r2SCAN+rVV10 run on clean W(110) surface, surface W atom (bonded to 10 W, and to Cl and Mo of the adsorbate; level with the adsorbate-free surface's top heavy atom; one of 2 alike) beside intact adsorbed MoCl5, surface coverage 0.88 nm⁻² (remark: may be in another magnetic state; at best metastable, as a reacted form is lower) finished: smallest bonded W–W distance = 2.66 Å, upper end of the W–W bond-length range = 3.22 Å, distance from surface W to the bonded Cl atom of the adsorbate = 2.52 Å, distance from surface W to the bonded Mo atom of the adsorbate = 2.63 Å